Calculated properties

Task: estimate the HSE06 ΔSCF on r2SCAN+rVV10 geometries result for a C atom (in C6H15O3Ti; bonded to 3 H and C; one of 4 alike) of the adsorbed product of the step O-Ti(OiPr)3* + H2O → O-Ti(OH)(OiPr)2* + iPrOH (earlier: Ti(OiPr)4 binds at O-H and loses OiPr as iPrOH) on OH-terminated amorphous InGaZnO4 (6.9 OH nm⁻²) (coverage 0.86 × 10¹⁴ cm⁻²) (remark: its lab check passed, but had no case like this; one small patch, and a learned potential made the glass; the surface is metastable, as it has a lower form; the product may have lower forms).
Answer: core-level C 1s binding energy (from the vacuum level of the adsorbate-free surface, calibrated to one measured line) 289.86 eV

Q: What does harmonic transition-state theory on r2SCAN+rVV10//rev-vdW-DF2 give for the reaction RuCl4* + H* → RuCl3* + HCl* on Ru/Si-terminated CsCl-type RuSi(110) precovered with 12.3 H per nm² (periodic surface cell of 0.97 square nanometres) (remark: the same calculation in rev-vdW-DF2 missed its lab check on clean surfaces' barriers; the surface itself rearranges; the layer rearranges into a higher form than its reference, and a lower one may exist; may be too fast, as any rise to the separated fragments isn't counted)?
A: The log10 of the forward rate constant in s⁻¹ (200 °C, per site at unit coverages) is 7.6, the log10 of the forward rate constant in s⁻¹ (300 °C, per site at unit coverages) is 8.7 and the log10 of the forward rate constant in s⁻¹ (400 °C, per site at unit coverages) is 9.5.

Q: What does a collision-limit estimate on CCSD(T)//PBE0-D3(BJ) give for the gas-phase reaction Ti(SiMe3)(OMe)3 → Ti(OMe)3 + SiMe3 (remark: not checked against measurements)?
A: The log10 of an upper bound on the high-pressure rate constant in s⁻¹ (200 °C) is -3.1, the log10 of an upper bound on the high-pressure rate constant in s⁻¹ (300 °C) is 0.9 and the log10 of an upper bound on the high-pressure rate constant in s⁻¹ (400 °C) is 3.8.

Q: What does PBEsol on r2SCAN geometries give for an Rh atom dissolved interstitially in amorphous Na2Si2O5 (charge -1, Fermi level at the gap centre, ⟨lowest-energy site⟩ averaged over the simulation cells) (remark: not checked against measurements; a learned potential made the glass)?
A: The solution energy (against bulk Rh) is 4.02 eV and the solution energy (against a free Rh atom) is -2.65 eV.

Q: What does HSE06 ΔSCF on r2SCAN+rVV10 geometries give for an F atom (bonded to C; one of 3 alike) of intact adsorbed CF4 on monoclinic HfO2 with a fluorinated (001) face carrying bridging fluorine at an areal density of 7.6 nm⁻² (coverage 0.95 × 10¹⁴ cm⁻²) (remark: not checked against measurements; one of several forms of this termination; the surface is metastable, as it has a lower form)?
A: The core-level F 1s binding-energy shift (relative to F bonded to C in gaseous CF4) is -0.25 eV.

Q: What does r2SCAN+rVV10//rev-vdW-DF2 give for the reaction Al(CH3)3* → Al(CH3)2* + CH3* on Al/Ni-terminated NiAl(110) precovered with 2.4 dmap per nm² (1.64 nm² cell, dmap: 1-dimethylamino-2-propoxide) (remark: the same calculation in rev-vdW-DF2 missed its lab check on clean surfaces' barriers; the layer has a lower arrangement that the search missed; the saddle has no imaginary mode on a rigid slab; it binds differently on the clean surface; the clean surface's cell may differ in width)?
A: The energy of the transition state less that on the clean surface, both relative to the gas is 0.67 eV.

Q: What does r2SCAN with semicore states give for an O atom (bonded to 3 In, 1 Ga and 1 Zn at 1.96 to 2.47 Å) in In-Ga-Zn oxide (amorphous, 3:2:1 metal atomic ratio) (quenched sample no. 4, free of defects) (remark: such values missed their lab check; a learned potential made the glass)?
A: The quadrupole coupling C_Q of ¹⁷O is -2.44 MHz.

Q: What does hybrid DFT (HSE06) give for Si on C's site next to interstitial C in 4H-SiC in P63mc (4H polytype, charge +1, spin 1/2, on the quasi-cubic site of C, about Cs symmetry, nucleus: C with 4 Si at 1.82 to 1.87 Å, 2.7 Å from the atom with the most spin, mean of 2 alike) (remark: this charge is never the stable one)?
A: The principal ¹³C hyperfine value (smallest in size) is 11.3 MHz, the principal ¹³C hyperfine value (middle in size) is 11.4 MHz, the principal ¹³C hyperfine value (largest in size) is 17.2 MHz and the core-polarization part of the isotropic ¹³C hyperfine coupling is -1.27 MHz.